At the DFT-LDA level, monoclinic Ge2SiN4 [Pm, No. 6] (uniaxial strain ∥ [010]: +2%, transverse dimensions constant) shows an average nearest-neighbor distance of 1.786 angstrom, a shortest N–neighbor distance in the first coordination shell of 1.736 angstrom and a longest N bond length in the first coordination shell of 1.863 angstrom. At the rev-vdW-DF2 level, rhombohedral SnGeBi2Te5 [R3m, No. 160] (under biaxial strain of +2.4% in the (0001) plane, other dimensions fixed) shows an average nearest-neighbor distance of 3.059 angstrom, a shortest Te–neighbor distance in the first coordination shell of 2.916 angstrom and a longest Te bond length in the first coordination shell of 3.328 angstrom. According to DFT-LDA, monoclinic TaNbO5 [Pm, No. 6] ([001] axis strained uniaxially by -1%) (remark: doubtful) has an average nearest-neighbor distance of 1.893 angstrom and a shortest O–neighbor distance in the first coordination shell of 1.834 angstrom. At the GGA-PBEsol level, CaZn2P2 [P-3m1] (+1.5% biaxial strain in the (11-20) plane, other dimensions held) shows an average nearest-neighbor distance of 2.522 angstrom, a shortest Zn–neighbor distance in the first coordination shell of 2.421 angstrom and a longest Zn bond length in the first coordination shell of 2.525 angstrom.